compound; system; method; remark; result
SiCl2SiCl3 on (010)-oriented NiSi with a mixed Ni/Si terminating layer (crystal axes chosen so that b < a < c); -; r2SCAN+rVV10//rev-vdW-DF2; the same calculation in rev-vdW-DF2 missed its lab check; ΔE_f (vs. HCl(g), SiH4(g), H2(g)) -5.77 eV
polar orthorhombic HfO2 (space group Pca2_1) with 3.12% of the cations replaced by In and 3.12% by Nb; zero stress, one Hf30InNbO64 special quasirandom structure (SQS); r2SCAN+rVV10; -; "average volume per cation 33.11 Å3; average polar distortion amplitude per anion, measured from the fluorite positions 0.285 Å"